amorphous InGaZnO4 quenched at 270 K/ps, O atom (bonded to 3 In and 1 Ga; 2.91 Å from the defect) at an O vacancy (charge +2; the missing O was bonded to 2 In and 2 Zn; nearest metals In at 2.2 Å, In at 2.4 Å, Zn at 2.7 Å, Zn at 2.9 Å and Zn at 3.1 Å)
functional: LAK on r2SCAN geometries
remark: such values missed their lab check; a learned potential made the glass
¹⁷O QCC (C_Q): -2.80 MHz